DFT results

| formula | symmetry | functional | remark | result |
|---|---|---|---|---|
| GdMnO6RhSr | Pc, #7 | r²SCAN+U | - | density 7.20 g/cm^3; ΔE vs. competing phases 41 meV/atom |
| Cu2MnO8Sn3 | R-3m, #166 | r²SCAN+U | the magnetic order is undecided | total magnetic moment per atom 0.0 μ_B/atom |